r2SCAN meta-GGA predicts that interstitial C near the interface of SiO₂ with the polar 4H-SiC faces, (0001) and (000-1) (2.1 Å into the amorphous SiO2 from interface 1, the Si face, (0001), of 4H-SiC against SiO2, bonded to 1 O at charge +2, bonded to 1 H + 1 O + 1 Si at charge -1) (remark: one site in one model; shallow levels aren't counted; the defect moves or rebonds away from this site; its depth differs with its charge) has a stable charge with the Fermi level at the VBM of 4H-SiC of 2 e.